DFT results

| formula | symmetry | method | result |
|---|---|---|---|
| monoclinic C8H6Cd2I4N4 | No. 14 | HSE06 | theoretical band gap 2.35 eV |
| orthorhombic MgScO(BO3) | No. 26 | r2SCAN shifted to the HSE06 gap | static refractive index n(0) 1.77; high-frequency dielectric constant 3.12; refractive index at 589 nm 1.79; long-wavelength refractive-index anisotropy 0.053; Δn at 589 nm 0.057; Abbe number (ν_d) 53 |
| monoclinic Tl2Bi8S13 | No. 12 | r2SCAN+rVV10 | Tl-site V_zz -6.48 ×10²¹ V/m²; asymmetry parameter of the electric field gradient at Tl 0.72 |
| tetragonal Ti5Zn2Ga | No. 139 | r²SCAN | imaginary part of the interband dielectric function at 3 eV 13; imaginary part of the interband dielectric function at 5 eV 7.7 |
| tetragonal K2La2Ti3O10 | No. 139 | r²SCAN | average electron effective mass 0.68 m_e |
| orthorhombic Cs2AgTaS4 | No. 70 | r2SCAN+rVV10 | Ta-site V_zz -3.33 ×10²¹ V/m²; asymmetry parameter of the electric field gradient at Ta 0.26; absolute value of eQV_zz/h at the tantalum nucleus 255 MHz; highest nuclear quadrupole resonance frequency of tantalum 54.4 MHz; S-site V_zz 4.61 ×10²¹ V/m²; asymmetry parameter of the electric field gradient at S 0.29 |
| cubic ScNi5 | No. 216 | r²SCAN | local magnetic moment on Sc -0.13 Bohr magnetons |
| hexagonal Ti4AlAsN2 | No. 187 | r²SCAN | mean Bader charge on titanium atoms 1.47 e; mean Bader charge on aluminum atoms -0.85 e; mean Bader charge on arsenic atoms -1.22 e; mean Bader charge on nitrogen atoms -1.90 e |
| orthorhombic C3H6ClN3O4 | No. 36 | r2SCAN+rVV10 | B/G ratio 1.94; longitudinal sound velocity v_L 4.26 km/s; transverse sound velocity 2.35 km/s; average sound speed v_avg 2.62 km/s; Debye temperature θ_D 366 K; minimum lattice contribution to the thermal conductivity 1.1 W/mK |
| orthorhombic YRuIn4 | No. 51 | r²SCAN | reflectivity (450 nm) 50 %; reflectivity (550 nm) 55 %; reflectivity (633 nm) 58 %; reflectivity (650 nm) 58 % |
| monoclinic K4HCl2F | No. 10 | r2SCAN+rVV10 | mean Bader charge on potassium atoms 0.83 e; mean Bader charge on hydrogen atoms -0.77 e; mean Bader charge on chlorine atoms -0.84 e; mean Bader charge on fluorine atoms -0.88 e |
| triclinic RbHg2MnBr8 | No. 2 | r2SCAN+U+rVV10 | Mn–Br nearest-neighbor distance 2.42 Å; Hg–Br nearest-neighbor distance 2.58 Å; Rb–Br nearest-neighbor distance 3.54 Å |